Formula, Symmetry, Case, Theory, Remark, Result
hR24-tungsten triboride, R-3m, "carbon at the boron position, 1 in 24", LDA, -, density of electronic states g(E) within roughly 0.4 eV on either side of the Fermi level 0.133 states/eV per atom
Tl5ScS4, C2/m, -, rVV10, doubtful: the gap is so narrow that the bands may be inverted, me* 0.36 mₑ